compound & space group & system & theory & remark & result \\
\hline
CaAl₄S₇ & Pmn2₁ & Al interstitial & HSE06 & further charges may be stable & (3+/2+) level relative to the valence band maximum 0.93 eV; (3+/2+) level's depth below the conduction band minimum 3.59 eV; (2+/+) level relative to the valence band maximum 2.05 eV; (2+/+) level's depth below the conduction band minimum 2.47 eV; (+/-) level relative to the valence band maximum 3.78 eV; (+/-) level's depth below the conduction band minimum 0.74 eV \\
Sr₄BiI₅ & C2/m & I vacancy, site 4i at 0.33 0 0.65 & DD-RSH-CAM & - & (+/0) level relative to the valence band maximum 1.62 eV; (+/0) level's depth below the conduction band minimum 1.08 eV; (0/-) level relative to the valence band maximum 2.67 eV; (0/-) level's depth below the conduction band minimum 0.04 eV \\
ordered In₀.₅Al₀.₅N & I4̄2d & O-for-N substitution & r²SCAN with HSE06 band edges & - & (+/0) level relative to the valence band maximum 2.51 eV; (+/0) level's depth below the conduction band minimum 0.03 eV \\
X1-LSO & - & Cl-for-O substitution, site 4e at 0.29 0.06 0.3 & r²SCAN with HSE06 band edges & - & (+/-) level relative to the valence band maximum 4.91 eV; (+/-) level's depth below the conduction band minimum 1.44 eV \\
ordered CdTe₀.₂₅Se₀.₅S₀.₂₅ & I4̄2m & F-for-Te substitution & r²SCAN+rVV10 with HSE06 band edges & further charges may be stable & (+/-) level relative to the valence band maximum 1.49 eV; (+/-) level's depth below the conduction band minimum 0.07 eV \\
Ag2Ga2Se3S & C2 & S vacancy & DD-RSH-CAM & - & (2+/0) level relative to the valence band maximum 0.87 eV; (2+/0) level's depth below the conduction band minimum 1.24 eV; (0/-) level relative to the valence band maximum 1.81 eV; (0/-) level's depth below the conduction band minimum 0.30 eV; (-/2-) level relative to the valence band maximum 2.09 eV; (-/2-) level's depth below the conduction band minimum 0.02 eV \\
AgZn₂AlSe₄ & I4̄2m & In-for-Zn substitution & HSE06 & further charges may be stable & (+/0) level relative to the valence band maximum 2.19 eV; (+/0) level's depth below the conduction band minimum 0.03 eV \\
ordered ZnTe₀.₅Se₀.₅ & P4̄m2 & H at an interstitial site & HSE06 & - & (+/-) level relative to the valence band maximum 1.27 eV; (+/-) level's depth below the conduction band minimum 0.72 eV \\
YPS₄ (yttrium thiophosphate) & I4₁/acd & Cr-for-Y substitution, site 8a at 0 0.25 0.38 & r²SCAN with HSE06 band edges & further charges may be stable & (2+/+) level relative to the valence band maximum 0.15 eV; (2+/+) level's depth below the conduction band minimum 3.06 eV; (+/0) level relative to the valence band maximum 0.22 eV; (+/0) level's depth below the conduction band minimum 2.99 eV; (0/-) level relative to the valence band maximum 1.72 eV; (0/-) level's depth below the conduction band minimum 1.48 eV \\
stibnite antimony trisulfide & - & Cr-for-Sb substitution, site 4c at 0.35 0.25 0.96 & r²SCAN+rVV10 with HSE06 band edges & - & (0/-) level relative to the valence band maximum 1.37 eV; (0/-) level's depth below the conduction band minimum 0.45 eV \\
Ga4AlSb5 & R3m & Mg on Al's site & DD-RSH-CAM & - & (0/-) level relative to the valence band maximum 0.02 eV; (0/-) level's depth below the conduction band minimum 1.05 eV \\
TiGeO4 & P21/c & Nb on Ti's site & HSE06 & further charges may be stable & (+/0) level relative to the valence band maximum 2.72 eV; (+/0) level's depth below the conduction band minimum 0.50 eV \\